{"compound": "clean (111) surface of platinum", "system": "inhibitor layer of ethanol (bound by EtOH → C2H5O* + ½ H2), in-plane cell area 1.67 nm²", "method": "rev-vdW-DF2//r2SCAN+rVV10", "remark": "r2SCAN+rVV10 missed its lab check on layers' densities and losses", "saturation coverage θ_sat (filled until no sites remain or further molecules gain over 0.5 eV less than the first) [molecules per nm²]": 4.2}
{"compound": "supported Ta_6 cluster on a single layer of MoS2", "system": "most stable configuration found, no reaction with the surface", "method": "rev-vdW-DF2", "remark": "the same calculation in r2SCAN+rVV10 missed its lab check; rests on an intact structure that is metastable against reacting with the surface", "Eb = [n E_adatom/slab − E_cluster/slab − (n − 1) E_slab]/n [eV]": 2.73, "dissociation energy for loss of one atom as an isolated adatom [eV]": 3.76, "formation energy per atom relative to the bulk metal [eV]": 2.39, "Eb/n relative to isolated gas-phase atoms (positive = bound) [eV]": 5.86, "splitting energy into 3-atom + 3-atom adsorbed clusters [eV]": 4.17}
{"compound": "MgO", "space_group": "Fm-3m", "system": "Cl on O's site, charge +1, no free-carrier scattering, 1e20 defects/cm³", "method": "HSE06 (partly with r2SCAN force constants) + T-matrix and Boltzmann transport", "remark": "the same calculation in r2SCAN missed its lab check on dopants that give free carriers", "κL (300 K, defect mass perturbation only) [W m-1 K-1]": 51.5}
{"compound": "a-InGaZnO4 at a low density of 5.53 g/cm³", "system": "O atom (bonded to 1 In, 1 Ga and 1 Zn; 3.65 Å from the defect) at an O vacancy (charge +2; the missing O was bonded to 1 Ga and 2 Zn; nearest metals Zn at 2.3 Å, Ga at 2.3 Å, Ga at 3.0 Å, Zn at 3.2 Å and Ga at 3.8 Å)", "method": "r2SCAN", "remark": "such values missed their lab check; a learned potential made the glass; includes a lasting rearrangement of the glass", "NQCC C_Q for ¹⁷O [MHz]": 3.83, "quadrupolar asymmetry parameter ηQ": 0.12}
{"compound": "[Ba(C2O4)(H2O)8] in water", "system": "tricapped trigonal prismatic, singlet, ligand bound by 1 carboxyl O; ligand, in any protonation state: oxalate", "method": "ωB97M-V/SMD//B3LYP-D4 with no outer waters", "HOMO level [eV]": -9.205, "LUMO energy (may be a diffuse state) [eV]": 0.304, "ΔG_solv (implicit solvent) [kJ mol⁻¹]": -412.6, "μ [D]": 38.58}
{"compound": "C", "space_group": "Fd-3m", "system": "N(C)–H(i), charge +1, spin 1/2, about C3v symmetry, nucleus: C with 1 H at 1.20 Å and 3 C at 1.48 Å, with the most spin", "method": "DD-PBE0 on HSE06 geometries", "¹³C Fermi contact term a [MHz]": 70.7, "¹³C anisotropic hyperfine parameter b (A∥ = a + 2b) [MHz]": 63.8, "local spin population from Voronoi analysis [electrons]": 0.404}
{"compound": "Cl solute diffusion in the bcc Mo lattice", "method": "RPBE", "remark": "the same calculation in r2SCAN missed its lab check", "migration barrier of the Cl interstitial or interstitialcy [eV]": 0.08}
{"compound": "magnesium- and zirconium-codoped wurtzite AlN, with 8.33% and 8.33% of cation sites occupied, respectively", "system": "(0001) film, +1% biaxial strain, one Al40Mg4Zr4N48 SQS", "method": "r2SCAN+rVV10", "theoretical density [g cm⁻³]": 3.466, "effective polar-mode frequency perpendicular to the c-axis [cm^-1]": 623, "effective polar phonon frequency for E ∥ c [cm^-1]": 529}
{"compound": "the reaction MoF6* → MoF5* + F* on Si-terminated tetragonal MoSi2(112) precovered with 9.7 F per nm²", "system": "1.24 nm² cell", "method": "RPBE//rev-vdW-DF2", "remark": "the surface itself rearranges; the layer rearranges into a higher form than its reference, and a lower one may exist; an adsorbed state may be short-lived; it may split as it lands; the barrier may be too high, as the path starts above the reactants' lowest state; may include a further rebuilding of the surface; the top lies below the separated reactants or products", "reverse activation energy relative to the separately adsorbed products [eV]": -0.83}
{"compound": "BHN(C(CH3)(NCH3))(CH3)* + H* formation from BH2N(C(CH3)(NCH3))(CH3)* on a (111)-oriented Rh surface", "method": "r2SCAN+rVV10//rev-vdW-DF2", "remark": "not checked against measurements; the slab's lower magnetic state isn't used", "energy of reaction with all species adsorbed separately [eV]": -0.24}
{"compound": "Cl-terminated Si(001)-(2×1)", "system": "reaction SiCl2(g) + Cl* → SiCl3* (insertion in a surface bond) at a surface Ge atom next to Si, in-plane supercell area 2.36 nm²", "method": "ωB97M-V//r2SCAN+rVV10 with a CCSD(T) cluster correction", "remark": "not checked against measurements", "transition-state energy relative to the adsorbed state [eV]": 0.40, "TS energy vs. separated reactants [eV]": 0.09, "backward reaction barrier [eV]": 2.12, "overall energy barrier (largest rise from any state to a later one) [eV]": 0.40}
{"compound": "hexagonal La2O3", "space_group": "P-3m1", "system": "Va(La) defect, Q = -2, S = 1/2, point group ~Cs", "method": "DD-PBE0 on HSE06 geometries", "remark": "this charge is never the stable one; the state is in doubt", "summed spin population Σρ(La) [electrons]": -0.01, "summed spin population Σρ(O) [electrons]": 1.01}
{"compound": "interstitial Cl in a stack of orthorhombic Hf0.5Zr0.5O2 between TiN(111) electrodes with 5.6 more O per nm²", "system": "distance to the outermost electrode plane 1.5 Å, interface 1, sheet density 6.3×10¹³ cm⁻²", "method": "HSE06", "remark": "one site in one model; the defect moves or rebonds away from this site; run without spin; not checked against measurements", "E^f at EF of the metal electrode, vs. Cl2 molecules [eV]": 0.11}
{"compound": "TiSi2", "space_group": "Fddd", "system": "randomly placed interstitial H atoms, 11.9 per 100 lattice sites", "method": "PBEsol", "RMS atomic displacement from lattice sites [Å]": 0.08, "largest principal strain against the perfect crystal at equal volume (in any cell, uncertain by up to 2 points) [%]": 0.5, "mean number of silicon neighbours around an interstitial": 2, "mean number of titanium neighbours around an interstitial": 2}
{"compound": "wurtzite AlN with Be on 25% of the cation sites and Ti on 25% of the cation sites", "system": "stress-free, one quasi-random Al24Be12Ti12N48 cell, single domain", "method": "LDA", "remark": "not checked against measurements; linear only in small strains", "C11 [GPa]": 325, "C12 [GPa]": 156, "C13 [GPa]": 138, "C33 [GPa]": 195, "C44 [GPa]": 113}
{"compound": "H-transfer step from adsorbed CH3C(CH3)OH to the W(110) surface, CH3C(CH3)OH* → CH3C(CH3)O* + H*", "method": "RPBE//rev-vdW-DF2", "reaction barrier measured from the adsorbed reactant [eV]": 0.62}